Computed values

When V$_4$Ga$_2$PN [P$\bar{6}$m2, hexagonal] (2/2 superlattice) is calculated with LDA, the density of states within about 0.4 eV of the Fermi energy is 0.831 states/eV per atom.

We ran PBEsol on NaMgSb [P4/nmm, tetragonal] and found that its harmonic mean of the directional hole effective masses is 0.390 m_e.